| compound | space group | system | theory | remark | result |
|---|---|---|---|---|---|
| IGZO (InGaZnO₄) | P2/m | substitutional vanadium impurity at the Ga site, ordered cations, spin moment of 0 μB in the +2 charge state and 1 μB in the +1 charge state | HISS | such values missed their lab check | relaxation energy in charge state +2, from the equilibrium geometry of charge state +1 1.24 eV; HR factor, q = +2, starting at the q = +1 geometry 29; effective vibrational energy ħΩ of the charge +2 state along the +2/+1 configuration coordinate 38 meV; relaxation energy in charge state +1, from the equilibrium geometry of charge state +2 1.37 eV; HR factor, q = +1, starting at the q = +2 geometry 34; effective vibrational energy ħΩ of the charge +1 state along the +2/+1 configuration coordinate 36 meV |
| wurtzite GaN | P63mc | P on N's site, net spin 1 μB at charge +1 and 0 μB at charge 0 | hybrid DFT (HSE06) | from an extrapolated curve; such values missed their lab check | relaxation energy in charge state +1, from the equilibrium geometry of charge state 0 0.32 eV; HR factor, q = +1, starting at the q = 0 geometry 7.0 |